Calculated properties

At the GGA-PBEsol level, rhombohedral ZrHgSe2 [R3m] shows a G_Hill of 8.64 GPa, a VRH Young's modulus of 22.80 GPa, an elastic constant C11 of 75.30 GPa, an elastic constant C12 of 15.64 GPa, an elastic constant C13 of 5.29 GPa and an elastic constant C33 of 21.72 GPa.
At the DFT-LDA level, tetragonal Ir3Ga2Al [P4/mmm] shows a DOS within ~0.2 eV of E_F of 0.355 states/eV per atom.
According to GGA-PBEsol, monoclinic CaMgPO4F [C2/c] (+1.12% shear strain between [100] and [010]) has a calculated E_g of 5.7 eV.
According to SevenNet-l3i5 (machine-learned potential), trigonal PbRe2O6 [P-31m] has a cell volume per atom of 15 Å^3/atom.
At the PET-OMAD-S (machine-learned potential) level, monoclinic Ta8ZrNb3 [C2/m] shows a polycrystalline shear wave velocity of 1.250 km s⁻¹ and a θ_D from elastic constants of 161.8 K.
According to PET-MAD-S 1.6 (machine-learned potential), orthorhombic FeRu3Ga12 [Amm2] (remark: without LO-TO splitting) has an ω_max(Γ) of 308 cm^-1.
At the WC level, tetragonal MoAuAl [I4mm] shows a DOS within ~0.2 eV of E_F of 0.589 states/eV per atom and a mean Fermi speed of 3.963 10⁵ m/s.
At the GGA-PBEsol level, monoclinic Mg2Cd2S3Se [Cm] shows a static ε_r of 8.
At the PET-MAD-S 1.6 (machine-learned potential) level, tetragonal Sr2Ag2SeTeF2 [P4mm] shows a lowest optical-branch frequency at the BZ center (negative for an imaginary mode) of 53.32 cm^-1.
According to HSE, trigonal Ga2B4As3Sb3 [P3m1] has a formation energy per atom of 0.1 eV/atom.
At the PET-OMat-S (machine-learned potential) level, tetragonal AgCu2GaS4 [I-42m] shows an elastic constant C44 of 23.55 GPa and a VRH Poisson's ratio of 0.386.
According to PBEsol0, CsLiCl2 [P4/nmm] has a calculated minimum direct band gap of 7.202 eV.
At the SevenNet-0 (machine-learned potential) level, tetragonal BaPt2Zn2 [I4/mmm] shows an elastic constant C44 of 27.81 GPa, a VRH Poisson's ratio of 0.389, a longitudinal sound speed in the polycrystalline material of 3.277 km s⁻¹, a polycrystalline shear wave velocity of 1.398 km s⁻¹ and a θ_D from elastic constants of 169.6 K.
At the HSE level, cubic Ca3SbBr3 [Pm-3m] shows a calculated E_g of 2.6 eV.
According to DFT-LDA, MgGeP2 [I-42d] (+2% biaxial strain in the (100) plane) has a cell volume per atom of 22 Å^3/atom.
At the GGA-PBEsol level, tetragonal Cs2MgCdAs2 [P-4m2] shows a m_e* of 0.16 m_e.
At the WC level, tetragonal W3Ge [P4/mmm] shows a calculated E_g of 0.0 eV.
At the HISS level, orthorhombic WTaRuNi [Pmmm] shows a DOS within ~0.2 eV of E_F of 0.528 states/eV per atom and a mean Fermi speed of 6.109 10⁵ m/s.
At the PET-MAD-S 1.6 (machine-learned potential) level, rhombohedral Ga2AlBSb4 [R3m] shows a bulk modulus of 57 GPa.
At the r²SCAN+rVV10 level, orthorhombic Rb2AuBr3Cl [Amm2] shows a DOS within ~0.2 eV of E_F of 0.436 states/eV per atom.
According to HSE06+D3, rhombohedral ZrSe2 [R-3m] (+1.5% biaxial strain in the (0001) plane, other dimensions held) has a nearest-neighbor distance averaged over all atoms of 2.696 Å, a shortest Zr nearest-neighbour distance of 2.696 Å and a maximum distance from Zr to its first-shell neighbors of 2.696 Å.
At the r²SCAN+rVV10 level, monoclinic GeSe [P21/m] (on the lattice of GeS) shows a max. Γ phonon freq. (computed cell) of 245.6 cm^-1.
At the MS1 level, rhombohedral Pt2Co3 [R-3m] shows a DOS within ~0.2 eV of E_F of 0.787 states/eV per atom, a spin polarisation of the electronic states near the Fermi level of -55.55 % and a maximum spin magnetic moment on a single atom of 1.940 Bohr magnetons.
At the PBEsol0 level, orthorhombic InAl2As3 [Imm2] (at 2 GPa) shows a calculated minimum direct band gap of 2.648 eV.